Calculated properties

Crystal  Space group  Case  Functional  Remark  Result
Mo  Im-3m  migration of the phosphorus interstitial, at the highest saddle for diffusion in three dimensions, P next to 6 Mo  r2SCAN meta-GGA  -  shortest P-Mo distance 2.18 Å; distance of P from the nearest ideal Mo site 1.70 Å; length of P's hop 0.78 Å
amorphous oxide with a metal composition of In:Ga:Zn = 4:2:3  -  O atom (bonded to 1 In, 1 Ga and 1 Zn at 1.84 to 2.10 Å), defect-free, quenched sample 1  r2SCAN meta-GGA  such values missed their lab check; a learned potential made the glass  quadrupole coupling C_Q of ¹⁷O 5.57 MHz; field-gradient asymmetry η 0.51
the gas-phase ion-pair formation e⁻ + Ir(acac)3 → Ir(acac)2⁺ + acac⁻ + e⁻  -  acac: acetylacetonato  PBE0-D3(BJ)//ωB97X-D3(BJ)  not checked against measurements; an electronic state is unsure  thermochemical threshold energy at 0 K 7.33 eV
Σ19 (331)[1-10] symmetric tilt grain boundary in L12 Al3Sc  -  -  RPBE  not checked against measurements  grain boundary energy 0.924 J/m²
non-crystalline In2O3  -  O atom (bonded to 4 In; 2.96 Å from the defect) at interstitial H (charge +1; as a hydroxyl; nearest metals In at 2.4 Å, In at 2.4 Å, In at 2.8 Å, In at 2.9 Å and In at 3.3 Å)  HSE06 on r²SCAN geometries  such values missed their lab check; a learned potential made the glass  quadrupole coupling C_Q of ¹⁷O 4.58 MHz
W  Pm-3n  F migration by the interstitial mechanism  r²SCAN + harmonic transition-state theory  not checked against measurements  log10 of the diffusivity in m²/s (100 °C) -14.8; log10 of the diffusivity in m²/s (400 °C) -11.2; log10 of the diffusivity in m²/s (800 °C) -9.5; activation energy of diffusion (Arrhenius slope at 400 °C) 0.59 eV; log10 of the diffusion prefactor D0 in m²/s (400 °C) -6.7
F on O's site in amorphous In-Ga oxide (In:Ga = 1:2)  -  at an O site originally bonded to Ga at 1.84 Å, Ga at 1.88 Å, In at 2.17 Å, Fermi level at the conduction band minimum, against ½F2 and ½O2  HSE06 (relaxed in HSE06)  a learned potential made the glass; not checked against measurements; one site in one model  formation energy (charge +1) -0.24 eV
N3 Nb4  I4/mmm  niobium diffusion via vacancies, self-diffusion, rich limits set by the pure elements or spontaneous vacancies, ignoring other compounds  RPBE on r²SCAN geometries  the same calculation in r2SCAN missed its lab check; diffusion in real samples may be far faster  activation energy of diffusion with equilibrium vacancies (Nb-rich) 4.37 eV; activation energy of diffusion with equilibrium vacancies (N-rich) 3.00 eV
oxygen interstitial defect in amorphous In-Ga-Zn oxide of metal composition In:Ga:Zn = 5:1:6  -  at a site where it rests at charge 0 as a peroxide ion, with O bonded to Zn at 2.04 Å, In at 2.22 Å, and O bonded to In at 2.36 Å, In at 2.44 Å, In at 2.47 Å, Fermi level at the conduction band minimum, against ½O2  HISS  a learned potential made the glass; not checked against measurements, and a related check on crystals missed; a single hole may be bound too weakly; one site in one model; includes a lasting rearrangement of the glass  formation energy (charge -1) 0.05 eV
gas-phase dissociation InMe(SH)⁺ → InMe⁺ + SH  -  -  ωB97M-V//ωB97X-D3(BJ)  not checked against measurements  dissociation energy at 0 K 2.72 eV
a-Si3N4 with 4.3 NH2/nm² and 4.3 NH/nm²  -  BCl3 adsorbed, 1.16 nm² cell, gas at 10 Pa  transition-state theory on ωB97M-V//r²SCAN+rVV10  not checked against measurements; includes a surface proton's move; one patch of a glass that a learned potential made; the slab has a lower form  log10 of the equilibrium fractional coverage by the intact molecule, ignoring reactions (250 °C) 0.0
polar orthorhombic (Pca21) Hf0.5Zr0.5O2 with W on 12.5% of the cation sites and compensating vacancies on 6.25% of the cation sites  -  stress-free, one quasi-random Zr14Hf12W4O64 cell, single domain, axis 1 the long one and 3 along the polarization as counted from fluorite  r²SCAN+rVV10  not checked against measurements; the polar phase is strongly distorted; uncertain, as one strain is very soft; functionals disagree widely  piezoelectric constant d33 -2.3 pm/V